Simulation summary

According to HSE06 on r²SCAN geometries, an In atom (bonded to 6 O; 3.53 Å from the defect) at an O vacancy with one H 2.6 Å away (charge -1; as H on metal; the missing O was bonded to 2 In and 1 Ga; the metals nearest to the vacant site are In at 1.4 Å, In at 1.9 Å, Ga at 2.2 Å, In at 3.4 Å and In at 3.4 Å) in In-Ga-O in the amorphous phase (In:Ga at. ratio 2:1) (remark: such values missed their lab check, which had only other elements; a learned potential made the glass; metals trap two of the electrons, and in HSE06 such forms are almost never as stable as charge +1) has a ¹¹⁵In nuclear quadrupole coupling constant (C_Q) of -94 MHz.
At the DFT (r2SCAN) level, an In atom (neighbours O at 2.11, 2.12, 2.21 and 2.22 Å; H at 1.79 Å; nearest metal In at 3.24 Å; 1.79 Å from the defect) at an O vacancy holding two H (charge +2; as one H on metal and a hydroxyl; the missing O was bonded to 4 In; nearest metals In at 1.9 Å, In at 2.4 Å, In at 2.5 Å, In at 2.9 Å and Zn at 3.5 Å) in In-Zn-O in the amorphous phase (In:Zn at. ratio 2:1) (remark: such values missed their lab check, which had only other elements; a learned potential made the glass) shows a ¹¹⁵In nuclear quadrupole coupling constant (C_Q) of 211 MHz and an electric field gradient asymmetry parameter of 0.85.